Computed values

Crystal, Space group, Case, Theory, Computed band gap [eV]
NbTaO5, Pm, under 12 GPa pressure, GW (G0W0@PBE), 4.01